Task: estimate the DFT (LDA) result for Cr substituting for Mo in MoN2 [P-6m2] (1 in 12).
Answer: calculated widest gap near the Fermi level 0.871 eV and calculated gap between filled and empty levels 0.871 eV

Q: What does DFT-HSE06 give for a neutral N-site vacancy (v_N) in AcZn2VN4 [I-42m, #121] (32 atoms per supercell) (remark: doubtful)?
A: The calculated widest gap near the Fermi level is 0.981 eV.

Task: estimate the DFT-r2SCAN result for a Ba dopant on a Sr site (BaSr) in cubic SrTiO3 [Pm-3m, #221] (1/8 substitution).
Answer: calculated widest gap near the Fermi level 2.250 eV and calculated gap between filled and empty levels 2.250 eV
In experiments on undoped SrTiO3 (Pm-3m), the band gap is 3.2 eV (bulk).

Q: What does DFT-HSE06 give for In7Te10 [R32, #155]?
A: The calculated widest gap near the Fermi level is 1.729 eV and the calculated gap between filled and empty levels is 1.729 eV.